Simulation summary

PBEsol ΔSCF on r2SCAN geometries gives As on Ge's site next to Si on Ge's site in rutile GeO2 (P42/mnm) (charge +1, atom: As with 6 O at 1.83 to 1.86 Å, part of the defect) (remark: such values missed their lab check) an As 3d BE shift referenced to the arsenic-on-germanium defect with charge +1 of -0.03 eV. binary-encounter-Bethe (BEB) theory on G0W0 levels//ωB97X-D3(BJ) gives gaseous Si(OH)(OtBu)2 (name: bis(tert-butoxo)(hydroxo)silicon) (remark: not checked against measurements) a Maxwell-averaged electron ionisation rate coefficient ⟨σv⟩ at T_e = 2 eV of 6.7e-16 m³/s, a Maxwell-averaged electron ionisation rate coefficient ⟨σv⟩ at T_e = 3 eV of 5.4e-15 m³/s, a Maxwell-averaged electron ionisation rate coefficient ⟨σv⟩ at T_e = 5 eV of 3.7e-14 m³/s and a Maxwell-averaged electron ionisation rate coefficient ⟨σv⟩ at T_e = 10 eV of 2.1e-13 m³/s.